## heavily Sb-doped 4H-SiC (P6_3mc) with 6.25% substitution on the Si sublattice (3.0×10²¹ cm⁻³), ordered array of neutral impurities on quasi-cubic (k) sites, 4 nearest-neighbor C, pure host's r2SCAN lattice, local symmetry 3m, spin-orbit coupling neglected
LAK on r²SCAN geometries results
remark: the same calculation in HSE06 missed its lab check; another form is close in energy, and other methods may prefer it
computed Δ(E_C − E_V) on doping for the host-like band edges: -0.175 eV